## free-standing 2H-WSe2 monolayer with Au at the W site
dielectric-dependent range-separated hybrid r²SCAN results
remark: such values missed their lab check
charge-state transition level (+/0) referenced to the VBM: 0.72 eV
charge-state transition level (+/0) under the CBM: 1.86 eV
(+1/0) transition level referenced to vacuum: -5.05 eV
charge-state transition level (0/-) referenced to the VBM: 1.62 eV
charge-state transition level (0/-) under the CBM: 0.95 eV
(0/-1) transition level referenced to vacuum: -4.14 eV